Task: estimate the r2SCAN meta-GGA result for an O atom (bonded to 1 In, 1 Ga and 1 Zn; 3.85 Å from the defect) at interstitial H (charge -1; as a hydroxyl; nearest metals Ga at 2.3 Å, Zn at 2.6 Å, In at 2.8 Å, In at 2.8 Å and Zn at 2.9 Å) in amorphous InGaZnO4 of low density (5.53 g/cm³) (remark: such values missed their lab check; a learned potential made the glass; it may ionize in a larger cell; metals trap two of the electrons, and in HSE06 such forms are almost never as stable as charge +1; includes a lasting rearrangement of the glass).
Answer: ¹⁷O quadrupolar coupling constant C_Q 5.52 MHz and electric field gradient asymmetry parameter 0.80